1. 1L-WSe2/Re(0001) interface: r2SCAN+rVV10 energy per unit area to separate the interface into unrelaxed slabs 1.15 J/m2, vertical distance between the monolayer and the surface 2.58 angstrom, work function Φ of the contact 5.08 eV, vacuum level shift on adding the 2D layer -0.924 eV
2. 1L-WSSe (S side down)/Mg(0001) interface: r2SCAN+rVV10 energy per unit area to separate the interface into unrelaxed slabs 0.535 J/m2, vertical distance between the monolayer and the surface 2.69 angstrom, work function Φ of the contact 3.89 eV, vacuum level shift on adding the 2D layer -0.145 eV
3. 1L-InSe/VTe2 interface: r2SCAN+rVV10 energy per unit area to separate the interface into unrelaxed slabs 0.235 J/m2, vertical distance between the monolayer and the surface 3.63 angstrom, work function Φ of the contact 4.83 eV, vacuum level shift on adding the 2D layer 0.0286 eV
4. 1L-GaSe/VS2 interface: r2SCAN+rVV10 energy per unit area to separate the interface into unrelaxed slabs 0.261 J/m2, vertical distance between the monolayer and the surface 3.38 angstrom, work function Φ of the contact 5.68 eV, vacuum level shift on adding the 2D layer -0.335 eV
5. 1L-TiS3/ZrC(100) interface: r2SCAN+rVV10 energy per unit area to separate the interface into unrelaxed slabs 0.844 J/m2, vertical distance between the monolayer and the surface 2.94 angstrom, work function Φ of the contact 4.12 eV, vacuum level shift on adding the 2D layer 0.803 eV
6. 1L-MoTe2/Co(10-10) interface: r2SCAN+rVV10 energy per unit area to separate the interface into unrelaxed slabs 1.18 J/m2, vertical distance between the monolayer and the surface 2.33 angstrom, work function Φ of the contact 4.84 eV, vacuum level shift on adding the 2D layer -0.600 eV
7. 1L-MoS2/Tl(0001) interface: r2SCAN+rVV10 energy per unit area to separate the interface into unrelaxed slabs 0.498 J/m2, vertical distance between the monolayer and the surface 3.06 angstrom, work function Φ of the contact 3.56 eV, vacuum level shift on adding the 2D layer 0.902 eV
8. 1L-MoSSe (Se side down)/TiTe2 interface: r2SCAN+rVV10 energy per unit area to separate the interface into unrelaxed slabs 0.277 J/m2, vertical distance between the monolayer and the surface 3.63 angstrom, work function Φ of the contact 5.03 eV, vacuum level shift on adding the 2D layer 0.660 eV
9. 1L-phosphorene/VS2 interface: r2SCAN+rVV10 energy per unit area to separate the interface into unrelaxed slabs 0.346 J/m2, vertical distance between the monolayer and the surface 3.25 angstrom, work function Φ of the contact 5.67 eV, vacuum level shift on adding the 2D layer -0.435 eV
10. 1L-MoSSe (S side down)/VS2 interface: r2SCAN+rVV10 energy per unit area to separate the interface into unrelaxed slabs 0.343 J/m2, vertical distance between the monolayer and the surface 3.13 angstrom, work function Φ of the contact 5.69 eV, vacuum level shift on adding the 2D layer -0.881 eV
11. 1L-ZrSe3/W(111) interface: r2SCAN+rVV10 (remark: the sheet didn't stay whole) energy per unit area to separate the interface into unrelaxed slabs 3.95 J/m2, vertical distance between the monolayer and the surface 1.94 angstrom, work function Φ of the contact 4.25 eV, vacuum level shift on adding the 2D layer 0.719 eV
12. 1L-α-In2Se3 (octahedral In down)/NbS2 interface: r2SCAN+rVV10 energy per unit area to separate the interface into unrelaxed slabs 0.261 J/m2, vertical distance between the monolayer and the surface 3.27 angstrom, work function Φ of the contact 6.30 eV, vacuum level shift on adding the 2D layer -1.54 eV
13. 1L-GaSe/Cu(100) interface: r2SCAN+rVV10 energy per unit area to separate the interface into unrelaxed slabs 0.693 J/m2, vertical distance between the monolayer and the surface 2.42 angstrom, work function Φ of the contact 4.63 eV, vacuum level shift on adding the 2D layer -0.573 eV
14. 1L-GeSe/TaC(100) interface: r2SCAN+rVV10 energy per unit area to separate the interface into unrelaxed slabs 0.873 J/m2, vertical distance between the monolayer and the surface 2.94 angstrom, work function Φ of the contact 3.65 eV, vacuum level shift on adding the 2D layer 0.207 eV